Computed values

crystal & system & theory & remark & result \\
\hline
C$_{2}$H$_{4}$ on Al-terminated theta-phase CuAl$_{2}$(001) with a preadsorbed C$_{2}$H$_{5}$ density of 4.1 × 10¹⁴ cm⁻² & cell cross-section 1.46 nm^2 & rev-vdW-DF2 & the surface itself rearranges & minimum bond length from adsorbed-species carbon to surface aluminum 2.00 Å; largest C-H bond length inside the adsorbate 1.11 Å; adsorbate C–C bond length 1.54 Å \\
chd adsorbed on Al-terminated RuAl(100) & chd: 1,3-cyclohexadiene & rev-vdW-DF2 & - & minimum bond length from adsorbed-species carbon to surface aluminum 2.09 Å; longest C–C bond in the adsorbed species 1.54 Å \\